Simulation summary

ZnMgSi [F4̄3m]
functional: r2SCAN meta-GGA
ε2 at 3 eV excluding the intraband (Drude) term: 68
ε2 at 5 eV excluding the intraband (Drude) term: 5.5

Cr₂CeSi₂C [P4/mmm]
functional: r2SCAN meta-GGA
ε2 at 0.5 eV excluding the intraband (Drude) term: 36
ε2 at 0.75 eV excluding the intraband (Drude) term: 32
ε2 at 1 eV excluding the intraband (Drude) term: 34
ε2 at 1.25 eV excluding the intraband (Drude) term: 34
ε2 at 1.5 eV excluding the intraband (Drude) term: 22
ε2 at 2 eV excluding the intraband (Drude) term: 17

TlEuOs2O8 [C2/c]
functional: HSE06 hybrid DFT
calculated Eg (direct): 0.38 eV

AlFe₈Hf₃ [R3m]
functional: r2SCAN meta-GGA
Bader volume averaged over Hf sites: 14.1 Å³
Bader volume averaged over Fe sites: 14.2 Å³
Bader volume averaged over Al sites: 12.2 Å³

HgTlAsS₃ [Cmce]
functional: r2SCAN+rVV10
heat of formation: -0.3 eV per atom

Ga₃IrBa [Imma]
functional: r2SCAN meta-GGA
Bader volume averaged over Ba sites: 27.1 Å³
Bader volume averaged over Ir sites: 26.2 Å³
Bader volume averaged over Ga sites: 19.2 Å³

In₃TiHf₂ [Cmmm]
functional: r2SCAN meta-GGA
average spin moment ms per Ti site including the moments it induces: 0.89 Bohr magnetons

Ir₂RhMg₆ [P3̄m1]
functional: r2SCAN meta-GGA
reflectance at 450 nm: 46 %
reflectance at 550 nm: 61 %
reflectance at 633 nm: 59 %
reflectance at 650 nm: 60 %

Bi2Ga2Cr2O9 [Pbam]
functional: r2SCAN+U
heat of formation: -2.0 eV per atom

SrBaSiO₄ [P2₁/m]
functional: r2SCAN meta-GGA
shear modulus G: 22.8 GPa
Young modulus: 60.5 GPa
Poisson's ratio ν: 0.33
crystallographic density Dx: 4.72 g/cc
bulk modulus under hydrostatic loading: 50.6 GPa
Ranganathan–Ostoja-Starzewski anisotropy index: 3.0

Co₆Pa₂C [Fm3̄m]
functional: r2SCAN meta-GGA
heat of formation: -0.1 eV per atom

VFe₂S₃ [P2₁/m]
functional: r2SCAN+rVV10
b-axis electron effective mass: 4.5 m₀
electron effective mass at 2° from the c axis: 5.5 m₀